r2SCAN run on rhombohedral Mg9Ge2S8(0001) surface (R3m, rhombohedral) (remark: may be polar) finished: surface energy = 0.9 J/m2
r2SCAN run on NaLiO (Pnma), (100) surface finished: surface energy = 0.7 J/m2